Computed values

formula, space group, system, method, remark, substitution energy [eV]
Zn₈S₅Se₃, Pmm2, "Ga atom occupying a Zn lattice site (site 4 of 5), on 1 of 16 sublattice sites", HSE06, doubtful: it includes the strain energy of another functional's geometry, 1.93
ZrS, P4/nmm, "La atom occupying a Zr lattice site, on 1 of 16 sublattice sites", r2SCAN, -, -0.53
Pd2Cu, I4/mmm, "Zn substituting for Cu, 1 in 9", HSE06, -, -1.30
LaY2ScP4, P2/m, "Si substituting for P (next to 1 La, 2 Sc and 3 Y), 1 in 16", BLYP, doubtful: it includes the strain energy of another functional's geometry, 2.49
Mg₂OS, Pmmn, "P atom occupying a S lattice site, on 1 of 8 sublattice sites", PBEsol+D3(BJ), doubtful: it includes the strain energy of another functional's geometry, 3.44
Mo₂Ti₄Si₅, C2/c, "As atom occupying a Si lattice site (next to 4 Mo, 2 Si and 4 Ti), on 1 of 20 sublattice sites", PBEsol, -, 0.66
BiHfMg, I4/mmm, "Zr atom occupying a Hf lattice site, on 1 of 10 sublattice sites", PET-OMat-S (machine-learned potential), -, -0.34
1T-PdSe₂, -, "Ni atom occupying a Pd lattice site, on 1 of 9 sublattice sites", rVV10, -, 0.08